Calculated properties

## AlGa3P2Sb2 (C2), -3% biaxial strain in the (100) plane
DFT (r2SCAN) results
lattice constant a: 13.09 Å
lattice constant b: 5.631 Å
lattice constant c: 5.629 Å
density: 4.801 g/cm³
mean distance to the nearest neighbour: 2.422 Å
shortest distance from Sb to its first shell of neighbours: 2.603 Å

## rhombohedral LiLuS2 (R-3m)
PET-OMat-S (machine-learned potential) results
bulk modulus: 51 GPa

## trigonal HfSSe (P3m1), +2% isotropic strain within the (0001) plane
HSE12s results
calculated smallest direct gap: 2.021 eV

## ZrNbCGa (P-3m1)
DFT (LDA) results
density of states within about 0.2 eV of the Fermi level: 0.290 states/eV per atom

## tetragonal PtNi2Al3 (P4/mmm)
PET-OMat-S (machine-learned potential) results
volume: 12.9 Å³ per atom

## tetragonal Cr4Zn (I4/m)
DFT (r2SCAN) results
density of states within about 0.2 eV of the Fermi level: 0.764 states/eV per atom

## rhombohedral strontium hexafluoroplumbate (R-3)
SG4 results
elastic constant C33: 21.73 GPa
elastic constant C44: 13.91 GPa
Poisson's ratio (Hill average): 0.059
longitudinal speed of sound in a polycrystal: 2.191 km/s
transverse speed of sound in a polycrystal: 1.500 km/s
elastic Debye temperature: 174.3 K

## Cs2GeP2 (Ibam)
PBEsol+D3 results
volume: 32.2 Å³ per atom

## triclinic RbCdAsBr3Cl3 (P1)
hybrid DFT (HSE06) results
bulk modulus: 14 GPa

## monoclinic K4SnPbSe2Te2 (Pm)
rev-vdW-DF2 results
hole mass (harmonic mean over directions): 0.552 m_e

## rhombohedral SrThBr6 (R-3)
DFT-PBEsol results
bulk modulus: 11 GPa

## ScAl2Si (I-4m2)
DFT (r2SCAN) results
density of states within about 0.2 eV of the Fermi level: 0.322 states/eV per atom
mean Fermi velocity: 6.743 10⁵ m/s
Drude plasma energy (mean over directions): 5.120 eV
Drude plasma energy (in the basal plane): 5.164 eV
Drude plasma energy (along c): 5.032 eV
resistivity times mean free path, ρλ (mean over directions): 14.31 10⁻¹⁶ Ω m²